Crystal & System & Method & Remark & Ga–O distance for the scissile bond (attacked to departing atom) [Å] & Separation between the Ga under attack and the incoming molecule's Cl [Å] & Cl–H distance (Cl from the molecule, H the transferred atom) [Å] & d(O_leaving–H_transferred) [Å] \\
\hline
InGaZnO$_{4}$ (amorphous) & reaction Ga-O + HCl → Ga-Cl + H-O of one molecule with one Ga-O bond, at one 1.91 Å bond picked for a low transition state and for a low product, with the attacked Ga bonded to 5 O, and the leaving O to 3 Ga at angles of 125° and 131° to the bond, in the product & r2SCAN+rVV10 & a learned potential made the glass; other bonds change too; the molecule falls apart with no barrier & 3.09 & 2.59 & 3.41 & 0.99 \\